{"formula": "Mg3Y3AgSi2", "sg": "P-62m", "xc": "HSE06", "remark": "doubtful: it includes the strain energy of another functional's geometry", "formation energy [eV/atom]": -0.62}
{"formula": "Al4AsSb3", "sg": "Pmm2, no. 25", "xc": "PET-MAD-S 1.6 (machine-learned potential)", "formation energy [eV/atom]": -0.33}
{"formula": "LiSb3O4Cl2", "sg": "Amm2", "xc": "r2SCAN+rVV10", "formation energy [eV/atom]": -1.55}
{"formula": "BaAs", "sg": "P-6m2, no. 187", "xc": "PBEsol", "formation energy [eV/atom]": -1.03}
{"formula": "SrMgHgN2", "sg": "I4mm, no. 107", "xc": "MACE-MPA-0 (machine-learned potential)", "formation energy [eV/atom]": -0.16}
{"formula": "Sr4MgO5", "sg": "I4/mmm, no. 139", "xc": "r²SCAN", "formation energy [eV/atom]": -2.83}
{"formula": "Cs2Au2Zn2TeSe3", "sg": "Cm, no. 8", "xc": "r²SCAN", "formation energy [eV/atom]": -0.84}
{"formula": "TaNiCo", "sg": "P63/mmc, no. 194", "xc": "PBEsol", "formation energy [eV/atom]": -0.22}
{"formula": "Mg3ZnSe2Te2", "sg": "C2, no. 5", "xc": "PBEsol", "formation energy [eV/atom]": -0.88}
{"formula": "K3Au2I", "sg": "P4/mmm, no. 123", "xc": "WC", "formation energy [eV/atom]": -0.60}
{"formula": "MoIr2CuAl4", "sg": "P4mm, no. 99", "xc": "HSE06", "remark": "doubtful: it includes the strain energy of another functional's geometry", "formation energy [eV/atom]": -0.63}
{"formula": "MnCo2Al4", "sg": "R-3m, no. 166", "xc": "HSE06", "remark": "not the ground state", "formation energy [eV/atom]": -0.28}
{"formula": "SrCaAu2As2", "sg": "Imm2, no. 44", "xc": "r²SCAN", "formation energy [eV/atom]": -1.02}
{"formula": "LaCoH6", "sg": "R-3m, no. 166", "xc": "PET-OMat-S (machine-learned potential)", "formation energy [eV/atom]": -0.42}
{"formula": "Sc3Cu2Zn", "sg": "P4/mmm, no. 123", "xc": "LDA", "formation energy [eV/atom]": -0.29}
{"formula": "MgRh2PtB", "sg": "P4/mmm, no. 123", "xc": "SevenNet-l3i5 (machine-learned potential)", "formation energy [eV/atom]": -0.45}
{"formula": "LuB2C2", "sg": "I4/mcm, no. 140", "xc": "PET-MAD-S 1.6 (machine-learned potential)", "formation energy [eV/atom]": -0.52}
{"formula": "Hf4SnPN2", "sg": "P-6m2", "xc": "r²SCAN", "formation energy [eV/atom]": -1.32}
{"formula": "Mg2SnPbS2Se2", "sg": "Cm, no. 8", "xc": "PET-OMAD-S+D3(BJ) (machine-learned potential)", "formation energy [eV/atom]": -0.96}
{"formula": "ZnAlBO4", "sg": "I-4, no. 82", "xc": "PBEsol", "formation energy [eV/atom]": -2.41}
{"formula": "RbNaZnS2", "sg": "C2/c, no. 15", "xc": "LDA", "remark": "doubtful: it includes the strain energy of another functional's geometry", "formation energy [eV/atom]": -1.10}
{"formula": "LaCuAlSi2", "sg": "I4mm, no. 107", "xc": "r2SCAN+D3(BJ)-ATM", "formation energy [eV/atom]": -0.47}
{"formula": "K2PbSnBi2", "sg": "P3m1", "xc": "optB86b-vdW", "formation energy [eV/atom]": -0.27}
{"formula": "Rh4IrAl5", "sg": "P4/mmm, no. 123", "xc": "LDA", "remark": "doubtful: it includes the strain energy of another functional's geometry", "formation energy [eV/atom]": -1.07}
{"formula": "Rh3In4", "sg": "Cmmm, no. 65", "xc": "OFR2", "remark": "doubtful: it includes the strain energy of another functional's geometry", "formation energy [eV/atom]": -0.43}
{"formula": "NiCuAl", "sg": "Imma", "xc": "HSE06", "formation energy [eV/atom]": -0.09}
{"formula": "MoAs2 (molybdenum diarsenide)", "sg": "C2/m, no. 12", "case": "starting from the C2/m structure", "xc": "vdW-DF-C09", "remark": "doubtful: it includes the strain energy of another functional's geometry", "formation energy [eV/atom]": -0.22}
{"formula": "LaCu2GeSi", "sg": "I4mm", "xc": "r2SCAN+SOC", "formation energy [eV/atom]": -0.61}
{"formula": "Ta2HfSi2C5", "sg": "P3m1, no. 156", "xc": "r²SCAN", "formation energy [eV/atom]": -0.13}
{"formula": "V4GaGe", "sg": "P4/mmm, no. 123", "xc": "SevenNet-l3i5 (machine-learned potential)", "formation energy [eV/atom]": -0.24}
{"formula": "CaMgRh2N2", "sg": "P4/mmm, no. 123", "xc": "RPA@r2SCAN", "remark": "doubtful: it includes the strain energy of another functional's geometry", "formation energy [eV/atom]": -0.33}
{"formula": "MgCrCl6", "sg": "R-3, no. 148", "xc": "r²SCAN", "formation energy [eV/atom]": -1.44}